reaction AlH(CH3)2* → AlH(CH3)* + CH3* on Al/Ni-terminated NiAl(110) precovered with 3.0 Me-amd per nm², 1.64 nm² cell, Me-amd: N,N'-dimethylacetamidinate | r²SCAN+rVV10//rev-vdW-DF2 (remark: this method puts whole depositions too far uphill) | reaction energy with each species adsorbed separately: -0.48 eV
the reaction CH2CCH(CH2)O* + O* → CH2CH(O)CCH* + OH* on Rh(100) | rev-vdW-DF2 (remark: not checked against measurements) | reaction energy with each species adsorbed separately: -0.40 eV
cyclo[CCH2CH2CHCHCH2CH2CH]* + O* → cyclo[CCCH2CH2CHCHCH2CH2]* + OH* on Ir(100) | r²SCAN+rVV10//rev-vdW-DF2 (remark: not checked against measurements) | reaction energy with each species adsorbed separately: -0.89 eV
reaction Hf(HN(CH3)2)(N(CH3)2)(NH2)(Cp)* → Hf(N(CH3)2)(NH2)(Cp)* + HN(CH3)2* on Hf/N-terminated HfN(100) | rev-vdW-DF2 (remark: this method puts whole depositions too far uphill) | reaction energy with each species adsorbed separately: -0.80 eV
the reaction SiH3CH2CHCH2* → CH2CHCH2* + SiH3* on Co/Si-terminated CoSi2(110) | optB88-vdW//rev-vdW-DF2 (remark: not checked against measurements) | reaction energy with each species adsorbed separately: -0.31 eV
AlClF(a) → AlCl(a) + F(a) on the Al-terminated (10-11) face of Ni2Al3 | optB88-vdW//rev-vdW-DF2 (remark: this method puts whole depositions too far uphill) | reaction energy with each species adsorbed separately: -0.29 eV
step CH3OH* + Cl* → CH3O* + HCl* on Mo(110) with a preadsorbed Cl coverage of 5.3 nm⁻², lateral cell area: 1.12 nm² | RPBE//rev-vdW-DF2 (remark: not checked against measurements; the layer rearranges into a higher form than its reference, and a lower one may exist; an adsorbed state may be short-lived) | reaction energy with each species adsorbed separately: 0.79 eV